Calculated properties

When hexagonal AgF [P63/mmc] is calculated with r2SCAN meta-GGA, the electron mass (in the ab plane) is 0.42 m_e and the electron mass (along c) is 0.43 m_e.
When cubic Sr3Nb4O12 [Im-3] is calculated with r2SCAN meta-GGA, the shear modulus is 105 GPa, the Young's modulus is 265 GPa, the Poisson ratio is 0.26, the density is 5.37 g/cm³, the hydrostatic bulk modulus is 185 GPa and the universal anisotropy index is 0.25.
We ran r2SCAN meta-GGA on orthorhombic perovskite BaPbO3 and found that its elastic constant (C44) is 51.3 GPa, its elastic constant (C55) is 24.1 GPa and its elastic constant (C66) is 22.7 GPa.
We ran r2SCAN meta-GGA on tetragonal La2YAu2 [P4/mbm] and found that its reflectance (450 nm) is 55 %, its reflectance (550 nm) is 57 %, its reflectance (633 nm) is 64 % and its reflectance (650 nm) is 65 %.
We ran r2SCAN meta-GGA on rhombohedral Sc4Pd2ZnIn [R-3m] and found that its plasma frequency is 4.71 eV, its rms Fermi velocity is 5.14 ×10⁵ m/s, its resistivity times mean free path is 11.7 ×10⁻¹⁶ Ω m², its lowest plasma frequency is 4.70 eV, its highest plasma frequency is 4.75 eV and its resistivity times mean free path along best axis is 11.4 ×10⁻¹⁶ Ω m².
We ran r2SCAN meta-GGA on monoclinic HgPuV2O8 [C2/m] and found that its hole mass (along [10−1]) is 12 m_e, its hole mass (at 9° from [101]) is 17 m_e and its hole mass (along b) is 29 m_e.
When Rb2ReOCl5 [I4mm] is calculated with r²SCAN+rVV10, the mean Bader basin volume (Rb) is 26.6 Å³, the mean Bader basin volume (Re) is 12.4 Å³, the mean Bader basin volume (O) is 18.9 Å³ and the mean Bader basin volume (Cl) is 29.3 Å³.
We ran r²SCAN+U on monoclinic CuMn2F9 [C2/m] and found that its mean Bader charge (Cu) is 1.55 e, its mean Bader charge (Mn) is 2.20 e and its mean Bader charge (F) is -0.66 e.
We ran r2SCAN meta-GGA on FePt2 [Cmcm] and found that its elastic constant (C44) is 105 GPa, its elastic constant (C55) is 120 GPa and its elastic constant (C66) is 105 GPa.
We ran r2SCAN meta-GGA on tetragonal NbV4Ru5 [P4/mmm] and found that its net moment is 0.00 μB/atom.
When trigonal Cs2RhAgH6 [P-3m1] is calculated with r2SCAN meta-GGA, the energy of formation is -0.30 eV/atom.
We ran r2SCAN meta-GGA on ThCr2Si2-type LaCo2Si2 [I4/mmm] and found that its electrons per atom (filled shells, La 5d) is 2.3, its band centre from the Fermi level (filled shells, La 5d) is -2.91 eV, its electrons per atom (filled shells, La 4f) is 0.2, its band centre from the Fermi level (filled shells, La 4f) is -2.01 eV, its electrons per atom (filled shells, Co 3d) is 7.9 and its band centre from the Fermi level (filled shells, Co 3d) is -2.07 eV.